r2SCAN+U predicts that monoclinic BaF5W (space group C2/c, #15) has a Ba 5p PDOS per atom integrated over occupied states of 5.9, a centre of gravity of the occupied Ba 5p states with respect to the top of the valence band of -11.98 eV, a W 5d PDOS per atom integrated over occupied states of 3.8, a centre of gravity of the occupied W 5d states with respect to the top of the valence band of -2.58 eV, a F 2p PDOS per atom integrated over occupied states of 5.7 and a centre of gravity of the occupied F 2p states with respect to the top of the valence band of -5.08 eV.

r2SCAN+U gives monoclinic Ag2Br9K3Pu (space group C2/m, #12) a K 3p PDOS per atom integrated over occupied states of 6.0, a potassium 3p band centre (filled states only, Fermi level at zero) of -13.26 eV, an Ag 4d PDOS per atom integrated over occupied states of 9.8, a silver 4d band centre (filled states only, Fermi level at zero) of -2.79 eV, a Pu 6d PDOS per atom integrated over occupied states of 2.1 and a Pu 5f PDOS per atom integrated over occupied states of 5.0.

r2SCAN+U predicts that monoclinic Ga4LiO8V (space group C2/m, #12) has an O 2p PDOS per atom integrated over occupied states of 5.0 and a centre of gravity of the occupied O 2p states with respect to the top of the valence band of -4.07 eV.

r²SCAN predicts that monoclinic Co2Ni4Zn (space group C2/m, #12) has a Co 3d PDOS per atom integrated over occupied states of 7.8, a cobalt 3d band centre (filled states only, Fermi level at zero) of -2.85 eV, a Ni 3d PDOS per atom integrated over occupied states of 8.9, a nickel 3d band centre (filled states only, Fermi level at zero) of -2.15 eV, a Zn 3d PDOS per atom integrated over occupied states of 10 and a zinc 3d band centre (filled states only, Fermi level at zero) of -7.46 eV.

r²SCAN gives monoclinic Na2O7Ti3 (space group P2_1/m, #11) a Ti 3d PDOS per atom integrated over occupied states of 2.0, a centre of gravity of the occupied Ti 3d states with respect to the top of the valence band of -2.66 eV, an O 2p PDOS per atom integrated over occupied states of 4.9 and a centre of gravity of the occupied O 2p states with respect to the top of the valence band of -1.84 eV.

r²SCAN gives monoclinic Ge5Si2Y4 (space group P2/m, #10) an Y 4d PDOS per atom integrated over occupied states of 2.2, an yttrium 4d band centre (filled states only, Fermi level at zero) of -2.79 eV, a Ge 4s PDOS per atom integrated over occupied states of 1.4, a germanium 4s band centre (filled states only, Fermi level at zero) of -8.68 eV, a Ge 4p PDOS per atom integrated over occupied states of 2.8 and a germanium 4p band centre (filled states only, Fermi level at zero) of -3.36 eV.

r2SCAN+rVV10 gives rhombohedral BaBi2Na4 (space group R-3m, #166) a Ba 5p PDOS per atom integrated over occupied states of 6.0, a centre of gravity of the occupied Ba 5p states with respect to the top of the valence band of -13.76 eV, a Bi 6s PDOS per atom integrated over occupied states of 1.8, a centre of gravity of the occupied Bi 6s states with respect to the top of the valence band of -9.65 eV, a Bi 6p PDOS per atom integrated over occupied states of 4.8 and a centre of gravity of the occupied Bi 6p states with respect to the top of the valence band of -1.06 eV.

r²SCAN gives monoclinic CuO9S3 (space group Cc, #9) a Cu 3d PDOS per atom integrated over occupied states of 9.2, a centre of gravity of the occupied Cu 3d states with respect to the top of the valence band of -1.88 eV, a S 3p PDOS per atom integrated over occupied states of 1.6, a centre of gravity of the occupied S 3p states with respect to the top of the valence band of -6.09 eV, an O 2p PDOS per atom integrated over occupied states of 4.8 and a centre of gravity of the occupied O 2p states with respect to the top of the valence band of -3.55 eV.

r²SCAN gives tetragonal Ba9Ge4O (space group I4/m, #87) a Ba 5p PDOS per atom integrated over occupied states of 5.9, a centre of gravity of the occupied Ba 5p states with respect to the top of the valence band of -13.92 eV, a Ge 4s PDOS per atom integrated over occupied states of 1.7, a centre of gravity of the occupied Ge 4s states with respect to the top of the valence band of -6.98 eV, a Ge 4p PDOS per atom integrated over occupied states of 4.2 and a centre of gravity of the occupied Ge 4p states with respect to the top of the valence band of -0.77 eV.

r²SCAN predicts that cubic BaMg3Rh (space group Pm-3m, #221) has a Ba 5p PDOS per atom integrated over occupied states of 6.0, a barium 5p band centre (filled states only, Fermi level at zero) of -14.35 eV, a Rh 4d PDOS per atom integrated over occupied states of 9.1 and a rhodium 4d band centre (filled states only, Fermi level at zero) of -2.16 eV.

r2SCAN+U+rVV10 predicts that Mg2NiBr6 (space group C2/m) has a Ni 3d PDOS per atom integrated over occupied states of 8.3, a centre of gravity of the occupied Ni 3d states with respect to the top of the valence band of -3.27 eV, a Br 4p PDOS per atom integrated over occupied states of 5.6 and a centre of gravity of the occupied Br 4p states with respect to the top of the valence band of -1.77 eV.

r2SCAN+rVV10 gives rhombohedral AgCa2Cl6Tl (space group R3, #146) a Tl 6s PDOS per atom integrated over occupied states of 2.0, a centre of gravity of the occupied Tl 6s states with respect to the top of the valence band of -3.08 eV, a Tl 6p PDOS per atom integrated over occupied states of 0.8, an Ag 4d PDOS per atom integrated over occupied states of 9.9, a centre of gravity of the occupied Ag 4d states with respect to the top of the valence band of -1.19 eV and a Cl 3p PDOS per atom integrated over occupied states of 5.7.

r²SCAN predicts that monoclinic CoIr3Ru (space group C2/m, #12) has a Co 3d PDOS per atom integrated over occupied states of 7.6, a cobalt 3d band centre (filled states only, Fermi level at zero) of -2.85 eV, a Ru 4d PDOS per atom integrated over occupied states of 7.2, a ruthenium 4d band centre (filled states only, Fermi level at zero) of -3.54 eV, an Ir 5d PDOS per atom integrated over occupied states of 7.9 and an iridium 5d band centre (filled states only, Fermi level at zero) of -4.03 eV.

r2SCAN+U predicts that triclinic Co2GeO3 (space group P-1, #2) has a Co 3d PDOS per atom integrated over occupied states of 7.2, a centre of gravity of the occupied Co 3d states with respect to the top of the valence band of -3.76 eV, a Ge 4s PDOS per atom integrated over occupied states of 1.3, a centre of gravity of the occupied Ge 4s states with respect to the top of the valence band of -5.87 eV, a Ge 4p PDOS per atom integrated over occupied states of 1.4 and a centre of gravity of the occupied Ge 4p states with respect to the top of the valence band of -4.12 eV.

r2SCAN+U gives monoclinic CaF6LiMn (space group C2/c, #15) a Mn 3d PDOS per atom integrated over occupied states of 4.7, a centre of gravity of the occupied Mn 3d states with respect to the top of the valence band of -3.90 eV, a F 2p PDOS per atom integrated over occupied states of 5.7 and a centre of gravity of the occupied F 2p states with respect to the top of the valence band of -3.80 eV.

r²SCAN predicts that rhombohedral MgSe8Ti4 (space group R-3m, #166) has a Ti 3d PDOS per atom integrated over occupied states of 2.7, a titanium 3d band centre (filled states only, Fermi level at zero) of -3.01 eV, a Se 4p PDOS per atom integrated over occupied states of 4.7 and a selenium 4p band centre (filled states only, Fermi level at zero) of -3.45 eV.

r2SCAN+rVV10 gives tetragonal CuC8H16S4I (space group I4, #79) a Cu 3d PDOS per atom integrated over occupied states of 9.8, a centre of gravity of the occupied Cu 3d states with respect to the top of the valence band of -1.40 eV, a C 2p PDOS per atom integrated over occupied states of 3.2, a H 1s PDOS per atom integrated over occupied states of 0.6, a centre of gravity of the occupied H 1s states with respect to the top of the valence band of -6.88 eV and a S 3p PDOS per atom integrated over occupied states of 4.1.

r²SCAN gives tetragonal As2BaIrRh (space group I-4m2, #119) a Ba 5p PDOS per atom integrated over occupied states of 6.0, a barium 5p band centre (filled states only, Fermi level at zero) of -14.30 eV, a Rh 4d PDOS per atom integrated over occupied states of 8.2, a rhodium 4d band centre (filled states only, Fermi level at zero) of -3.33 eV, an Ir 5d PDOS per atom integrated over occupied states of 7.9 and an iridium 5d band centre (filled states only, Fermi level at zero) of -3.59 eV.

r²SCAN predicts that hexagonal La10N3Si8 (space group P-62m, #189) has a N 2p PDOS per atom integrated over occupied states of 3.8 and a nitrogen 2p band centre (filled states only, Fermi level at zero) of -2.97 eV.

r²SCAN predicts that 2H delafossite CuGaO2 has a Cu 3d PDOS per atom integrated over occupied states of 9.6, a centre of gravity of the occupied Cu 3d states with respect to the top of the valence band of -1.56 eV, a Ga 4s PDOS per atom integrated over occupied states of 0.5, a centre of gravity of the occupied Ga 4s states with respect to the top of the valence band of -7.69 eV, a Ga 4p PDOS per atom integrated over occupied states of 0.7 and a centre of gravity of the occupied Ga 4p states with respect to the top of the valence band of -5.65 eV.

r2SCAN+rVV10 gives tetragonal As4CuSn2Zn (space group I-4, #82) a Sn 5p PDOS per atom integrated over occupied states of 2.2, an As 4s PDOS per atom integrated over occupied states of 1.7, an arsenic 4s band centre (filled states only, Fermi level at zero) of -10.77 eV, an As 4p PDOS per atom integrated over occupied states of 3.9 and an arsenic 4p band centre (filled states only, Fermi level at zero) of -2.80 eV.

r²SCAN predicts that orthorhombic La2PdPt2Sn3Y (space group Amm2, #38) has a Sn 5p PDOS per atom integrated over occupied states of 2.8 and a tin 5p band centre (filled states only, Fermi level at zero) of -2.92 eV.

r²SCAN gives Ni16Si7Zr6 G-phase a Zr 4d PDOS per atom integrated over occupied states of 3.1, a zirconium 4d band centre (filled states only, Fermi level at zero) of -2.58 eV, a Ni 3d PDOS per atom integrated over occupied states of 8.9, a nickel 3d band centre (filled states only, Fermi level at zero) of -2.32 eV, a Si 3p PDOS per atom integrated over occupied states of 3.2 and a silicon 3p band centre (filled states only, Fermi level at zero) of -4.30 eV.

r²SCAN gives triclinic AmBaBiCaO6 (space group P-1, #2) a Ba 5p PDOS per atom integrated over occupied states of 5.9, a centre of gravity of the occupied Ba 5p states with respect to the top of the valence band of -11.34 eV, a Bi 6s PDOS per atom integrated over occupied states of 1.7, a centre of gravity of the occupied Bi 6s states with respect to the top of the valence band of -8.43 eV, a Bi 6p PDOS per atom integrated over occupied states of 1.3 and a centre of gravity of the occupied Bi 6p states with respect to the top of the valence band of -4.22 eV.